Computed values

Crystal & Space group & Case & Functional & Voronoi spin population of the atom [electrons] & PAW-sphere p spin population of the atom [electrons] & N$_d$↑ − N$_d$↓ in the atom's PAW sphere [electrons] \\
\hline
diamond cubic Si & Fd-3m & Ru at an interstitial site, charge +1, spin 1/2, about D2d symmetry, nucleus: Si with 4 Si at 2.35 to 2.38 Å and 1 Ru at 2.77 Å, 2.77 Å from the atom with the most spin, mean of 2 alike & DFT-HSE06 & 0.015 & -0.003 & 0.006 \\